Calculated properties

Formula & Space group & System & Functional & Remark & Result \\
\hline
a-In–Ga–Zn–O with cation ratio In:Ga:Zn = 1:3:6 & - & O atom (neighbours Ga at 1.87 Å (which has 4 O), Zn at 1.99 Å (4 O), Zn at 2.02 Å (4 O), Zn at 2.26 Å (3 O); 3.45 Å from the defect) at an O vacancy (charge 0; the missing O was bonded to 4 Zn; nearest metals Zn at 1.6 Å, Zn at 1.8 Å, Zn at 1.8 Å, Zn at 2.9 Å and Zn at 3.1 Å) & LAK with a full core hole on r2SCAN geometries & such values missed their lab check; a learned potential made the glass & O K-edge XAS onset shift vs. the same atom in the defect-free structure -0.32 eV; O K-edge absorption centroid shift relative to the same atom without the defect -0.10 eV \\
GaAlAs2 (P-4m2) with Si on 6.25% of the Al sites (6.8×10²⁰ cm⁻³) & - & ordered alloy, periodic array of neutral dopants, at the undoped r2SCAN lattice & r2SCAN & the same calculation in HSE06 missed its lab check & SOC-induced change in the optical effective mass (undoped host, rigid-band approximation, same electron concentration) 0.0 % \\
zinc-blende GaAs & - & Ti(i) defect, charge +2, spin 1, about C3v symmetry, nucleus: As with 4 Ga at 2.48 to 2.52 Å and 1 Ti at 2.87 Å, 2.87 Å from the atom with the most spin, mean of 3 alike & r2SCAN on HSE06 geometries & the isotropic part lacks core polarization; in a test radical the isotropic part was over 25% off the all-electron value & A_iso(⁷⁵As) 13.4 MHz; axial hyperfine interaction parameter b for ⁷⁵As (where A∥ = a + 2b) 12.0 MHz \\
AbC CbA-stacked SnSSe/SnSe2 heterobilayer with SnSSe on top, ordered S-Sn-Se from the bottom & - & stacking written from the bottom layer up, anion sites capitalized, lattice mismatch fully accommodated by strain & LDA & not checked against measurements & energy measured from that of the AbC AcB stacking sequence 97.38 meV per unit cell; interlayer distance between facing atomic planes 3.696 Å; potential step (top vacuum minus bottom vacuum) 315.4 mV \\
fluorinated monoclinic HfO2(-111), with 18.3 F per nm² & - & C atom (bonded to 3 H and C; C-C 1.54 Å; one of 2 alike) of intact adsorbed AlEt3, coverage 0.76 per nm² & r2SCAN ΔSCF on r2SCAN+rVV10 geometries & not checked against measurements; the surface is metastable, as it has a lower form; partly dissociated, with a bond stretched by over 18%; a bond of the surface opens & E_B(C 1s) − E_B(C 1s of C bonded to 3 H and C in gaseous AlEt3) -0.04 eV; initial-state part of the C 1s binding-energy shift relative to C bonded to 3 H and C in gas-phase AlEt3 0.85 eV; final-state component of the C 1s core-level shift (CLS) vs. C bonded to 3 H and C in gas-phase triethylaluminum -0.89 eV \\
amorphous InGaO_x (In/Ga = 1/2) & - & O atom (bonded to 1 In and 2 Ga; 3.84 Å from the defect) at an O vacancy holding one H (charge +1; as H on metal; the missing O was bonded to 2 Ga; nearest metals Ga at 1.8 Å, Ga at 2.0 Å, Ga at 2.7 Å, In at 3.3 Å and In at 3.6 Å) & LAK on r2SCAN geometries & such values missed their lab check; a learned potential made the glass & electric quadrupole coupling constant C_Q of the O-17 nucleus 4.86 MHz \\
diamond-cubic Ge & Fd-3m, No. 227 & H(i)-Vac(Ge), at the measured lattice, charge -2, spin 1/2, about Cs symmetry, nucleus: Ge with 4 Ge at 2.45 to 2.49 Å, 4.31 Å from the atom with the most spin, mean of 2 alike & r2SCAN on HSE06 geometries & probably depends on the cell's size; sensitive to the k-mesh & spin-up minus spin-down electron count in the atom's Voronoi cell 0.035 electrons \\
bare bixbyite In2O3(111) & - & ligand transfer O* + MoF6 → O-MoF5* + F*, which hands F to a top In atom (originally bonded to 5 O), 1.78 nm² cell & rev-vdW-DF2//r2SCAN+rVV10 & not checked against measurements; a higher saddle may lie on the way; the ligand ends on another atom & activation energy E_a, referenced to the adsorbed state 0.11 eV; transition state energy with respect to the separated reactants -1.15 eV; reverse activation energy 0.52 eV; effective activation energy E_a,eff (largest uphill climb from any state to a later one) 0.11 eV \\
amorphous Ga2O3 & - & O atom (bonded to 3 Ga; 3.69 Å from the defect) at an O vacancy holding one H (charge +1; as H on metal; the missing O was bonded to 3 Ga; nearest metals Ga at 1.9 Å, Ga at 1.9 Å, Ga at 2.2 Å, Ga at 3.2 Å and Ga at 3.4 Å) & r2SCAN & not checked against measurements; a learned potential made the glass; without the cell's charged background, about 0.2 eV higher per unit of positive charge; with the core hole its sign may differ & O 1s BE shift (initial state only) vs. mean O BE of the defect-free film 0.52 eV; initial-state contribution to the O 1s binding energy shift, referenced to the same atom with no defect present 0.10 eV \\
interstitial O near the interface of Al2O3 on cation-terminated In0.5Ga0.5As(001) & - & 0.7 Å into the In0.5Ga0.5As from interface 2, the lower cation-terminated (001) face of In0.5Ga0.5As against Al2O3, bonded to 1 As + 1 In at charge +2, bonded to 1 Al + 1 Ga + 1 In at charge -2 & HSE06 & one site in one model; includes a wider rearrangement of the stack; the defect moves or rebonds away from this site; not converged with the cell's size; its depth differs with its charge; this method missed its lab check & U_eff (q = 0) 1.39 eV \\
NiAl & Pm-3m & in shear on (001) along [100], other stresses relaxed & r2SCAN & past the first instability in r2SCAN & normal strain ε_n across the shear plane at γ = 19.2% 6.2 %; normal strain ε_n across the shear plane at γ = 21% 9.9 %; normal strain ε_n across the shear plane at γ = 22.3% 12.6 %; normal strain ε_n across the shear plane at γ = 24.5% 17.0 %; normal strain ε_n across the shear plane at γ = 28% 21.9 % \\
polar orthorhombic (Pca21) HfO2 with Sc on 12.5% of the cation sites and Mo on 6.25% of the cation sites & - & stress-free, one quasi-random Hf26Sc4Mo2O64 cell, uniform polarization reversal with oxygen crossing the cation planes, through Pbcm & LDA & not checked against measurements & polarisation switching barrier 162.2 meV per formula unit; reaction energy of polarization switching, E_final − E_initial, without dopant rearrangement -0.9 meV per formula unit; spontaneous polarisation along c, taken as half the switched charge 70.3 μC/cm2 \\
the reaction Al(CH3CH(CH2)CH3)Cl2* → AlCl2* + CH3CH(CH2)CH3* on Al-terminated D023-ZrAl3(110) & - & - & RPBE//rev-vdW-DF2 & - & activation energy from the adsorbed reactant 0.48 eV; transition-state energy referenced to the vapor-phase reactant -0.46 eV \\
the reaction Mo(N(CH3)2)4* → Mo(CH3NCH2)(N(CH3)2)3* + H* on Mo(110) precovered with 9.1 NH per nm² & - & 1.75 nm² cell & rev-vdW-DF2 & this method missed its lab check on clean surfaces' barriers; the layer has a lower arrangement that the search missed; the layer rearranges into a higher form than its reference, and a lower one may exist & transition-state energy referenced to the vapor-phase reactant -0.81 eV; change in apparent activation energy relative to the clean surface, both measured from the gas phase 2.80 eV \\
nitrided SiO2 on the polar faces of 4H-SiC & - & N atom (bonded to 3 Si at 1.78 to 1.80 Å; 2.8 Å from the defect's centre; 1.0 Å into the 4H-SiC from the interface at the C face (000-1) of 4H-SiC) at interstitial H (charge -1; 0.5 Å into the amorphous SiO2 from the interface at the C face (000-1) of 4H-SiC) in a stack & PBEsol ΔSCF on HSE06 geometries & atoms' shifts narrowly missed their lab check; one small model of the interface; its carriers may lie in a trap of the stack's own; the H stays a proton, with its electrons on the stack's own atoms & N 1s XPS peak position in binding energy (4H-SiC VBM at zero, calibrated to one measured peak) 396.43 eV \\
substitutional La on the Hf site with a paired O vacancy at the 180° domain boundary on the (100) plane in polar Pca2₁ HfO2 & - & tetragonal pattern reversed, polar layers in register, charge +1, defect at (0, 0, 0) and (-0.25, -0.25, 0.25) in the non-polar parent cell, 3-fold O site, one defect per 51 Å² of wall, wall moving with O crossing the cation plane & r2SCAN on r2SCAN+rVV10 geometries & not checked against measurements; the wall slides freely from some places; a well on the path isn't counted; uncorrected for its images' field, which can attract the wall & overall energy barrier for the domain wall to pass the defect, easier direction 1.210 eV; overall activation energy for the domain wall to cross the defect, harder direction 1.335 eV \\